Crystal  Space group  System  Theory  Result
Pt2PdSn  Pmmm  on the lattice of Pt2PdAl  HSE  mean density of states in a window of roughly ±0.4 eV centred on EF 0.183 states/eV per atom
Sn₂InCu₆Rh₃  C2/m, monoclinic  +3% shear, axes [010] and [100]  optB86b-vdW  mean density of states in a window of roughly ±0.4 eV centred on EF 0.380 states/eV per atom
CrFeCoGaC  Pmmm  -  LDA  mean density of states in a window of roughly ±0.4 eV centred on EF 1.054 states/eV per atom; spin polarization around the Fermi energy -7.43 %; maximum local spin moment 1.139 μ_B
MgSc2In  C2/m  -  LAK  mean density of states in a window of roughly ±0.4 eV centred on EF 0.741 states/eV per atom
MoTiSiC₃  P3m1, trigonal  -  MS-B86bl  mean density of states in a window of roughly ±0.4 eV centred on EF 0.179 states/eV per atom
V₂TaHf₃  P4mm, tetragonal  -  r²SCAN  mean density of states in a window of roughly ±0.4 eV centred on EF 1.223 states/eV per atom; highest Γ-point phonon frequency of the simulation cell 270.0 cm^-1; ΔH_mix relative to Ta₂V (P4/nmm) and Hf₂V (P4/nmm) 57.74 meV/atom
RuNbTa₂  P4/mmm, tetragonal  -  r²SCAN  mean density of states in a window of roughly ±0.4 eV centred on EF 0.524 states/eV per atom
GeSn₂  P3m1, trigonal  +4.5% strain along the [0001] axis, no transverse cell relaxation  MS-PBEl  mean density of states in a window of roughly ±0.4 eV centred on EF 0.162 states/eV per atom
BiInS₂  C2/m, monoclinic  pressurized to 4 GPa  GGA-PBEsol  mean density of states in a window of roughly ±0.4 eV centred on EF 0.127 states/eV per atom; highest Γ-point phonon frequency of the simulation cell 348.4 cm^-1
ScPdCuNi3  R3m  -  r²SCAN  mean density of states in a window of roughly ±0.4 eV centred on EF 1.096 states/eV per atom; highest Γ-point phonon frequency of the simulation cell 363.2 cm^-1; ΔH_mix relative to ScPdNi₄ (F4̄3m) and ScPdCu₄ (F4̄3m) 5.011 meV/atom
Al₂Co₂Si  C2/m, monoclinic  -  N12  mean density of states in a window of roughly ±0.4 eV centred on EF 0.583 states/eV per atom
MgIn5O8  F-43m  -  GGA-PBEsol  mean density of states in a window of roughly ±0.4 eV centred on EF 0.078 states/eV per atom; Hill-averaged shear modulus GH 48.75 GPa; Hill-averaged Young's modulus 131.0 GPa; elastic stiffness constant C11 190.2 GPa; elastic stiffness constant C12 114.3 GPa; elastic stiffness constant C44 57.61 GPa